DFT results

Q: What does GGA-PBE give for Pb2RuNbO6 (P4/mmm)?
A: The lattice parameter a is 4.053 Å, the cell parameter along the c axis is 8.020 Å, the crystal density is 8.879 g cm⁻³, the average nearest-neighbor distance ⟨d_NN⟩ is 2.146 Å, the minimum distance from O to its nearest neighbors is 1.972 Å and the longest O–X distance (X = first-shell neighbor) is 2.038 Å.

Task: estimate the r²SCAN result for BiNbTe4 (Imma) (+0.5% biaxial strain in the (010) plane).
Answer: lattice parameter a 7.707 Å, b lattice parameter 8.843 Å, cell parameter along the c axis 12.25 Å, crystal density 6.461 g cm⁻³, average nearest-neighbor distance ⟨d_NN⟩ 2.863 Å and minimum distance from Te to its nearest neighbors 2.810 Å

Q: What does PBE+U give for Ag2NiSiO4 (Pc)?
A: The lattice parameter a is 5.753 Å, the b lattice parameter is 5.424 Å, the cell parameter along the c axis is 8.734 Å and the conventional-cell β is 128.6 degrees.

Task: estimate the GGA-PBE result for ScCo8Ni3Ga4 (R-3m).
Answer: lattice parameter a 4.063 Å and cell parameter along the c axis 40.03 Å

Q: What does GGA-PBEsol give for InGa4YN6 (P3m1) (-1% biaxial strain in the (0001) plane)?
A: The lattice parameter a is 3.292 Å, the cell parameter along the c axis is 16.45 Å, the crystal density is 6.097 g cm⁻³, the average nearest-neighbor distance ⟨d_NN⟩ is 1.976 Å, the minimum distance from Ga to its nearest neighbors is 1.923 Å and the longest Ga–X distance (X = first-shell neighbor) is 2.001 Å.

Q: What does GGA-PBEsol give for Zr2HfTiO8 (Immm)?
A: The lattice parameter a is 6.319 Å, the b lattice parameter is 6.751 Å, the cell parameter along the c axis is 6.771 Å, the crystal density is 6.171 g cm⁻³, the average nearest-neighbor distance ⟨d_NN⟩ is 2.012 Å and the minimum distance from Zr to its nearest neighbors is 2.070 Å.

Task: estimate the GGA-PBE result for HgZnS2 (P3m1).
Answer: lattice parameter a 4.022 Å, cell parameter along the c axis 6.686 Å, crystal density 5.851 g cm⁻³, average nearest-neighbor distance ⟨d_NN⟩ 2.419 Å, minimum distance from Zn to its nearest neighbors 2.347 Å and longest Zn–X distance (X = first-shell neighbor) 2.428 Å

Task: estimate the GGA-PBE result for Mg4STe3 (P-4m2) (under biaxial strain of +1.5% in the (001) plane).
Answer: lattice parameter a 4.546 Å, cell parameter along the c axis 12.14 Å, crystal density 3.389 g cm⁻³, average nearest-neighbor distance ⟨d_NN⟩ 2.706 Å, minimum distance from S to its nearest neighbors 2.544 Å and longest S–X distance (X = first-shell neighbor) 2.544 Å

Task: estimate the GGA-PBEsol result for Mn2Fe2Co (Cm) (under biaxial strain of +1.2% in the (001) plane) (remark: doubtful).
Answer: lattice parameter a 8.164 Å, b lattice parameter 2.444 Å, cell parameter along the c axis 5.960 Å, crystal density 9.037 g cm⁻³, average nearest-neighbor distance ⟨d_NN⟩ 2.424 Å and minimum distance from Fe to its nearest neighbors 2.415 Å

Task: estimate the GGA-PBEsol result for SnPbGeSi (Pmm2) (under biaxial strain of +3% in the (001) plane).
Answer: lattice parameter a 4.473 Å, b lattice parameter 4.480 Å, cell parameter along the c axis 17.94 Å, crystal density 5.911 g cm⁻³, average nearest-neighbor distance ⟨d_NN⟩ 2.679 Å and minimum distance from Pb to its nearest neighbors 2.698 Å

Task: estimate the GGA-PBE result for PtNi3Si4 (Pm) (external pressure of 7.5 GPa).
Answer: lattice parameter a 5.210 Å, b lattice parameter 3.396 Å, cell parameter along the c axis 5.657 Å, crystal density 8.021 g cm⁻³, average nearest-neighbor distance ⟨d_NN⟩ 2.297 Å and minimum distance from Pt to its nearest neighbors 2.368 Å

Task: estimate the GGA-PBE result for Mn2IrC2 (Cmcm).
Answer: lattice parameter a 2.726 Å, b lattice parameter 10.26 Å and cell parameter along the c axis 14.97 Å

Q: What does GGA-PBE give for Pr2Mn6Fe11B3 (R-3m)?
A: The lattice parameter a is 8.848 Å and the cell parameter along the c axis is 12.38 Å.

Task: estimate the PBE+U result for KNa2NiF5 (P4/mbm).
Answer: lattice parameter a 6.633 Å and cell parameter along the c axis 5.903 Å

Task: estimate the GGA-PBEsol result for InGaSb2 (P3m1) (-1% biaxial strain in the (0001) plane).
Answer: lattice parameter a 4.410 Å, cell parameter along the c axis 7.389 Å, crystal density 5.712 g cm⁻³, average nearest-neighbor distance ⟨d_NN⟩ 2.688 Å, minimum distance from In to its nearest neighbors 2.763 Å and longest In–X distance (X = first-shell neighbor) 2.819 Å

Task: estimate the PBE+U result for Eu2Mg7Pr2Ge6 (C2/m).
Answer: lattice parameter a 16.83 Å, b lattice parameter 4.490 Å, cell parameter along the c axis 12.56 Å and conventional-cell β 121.5 degrees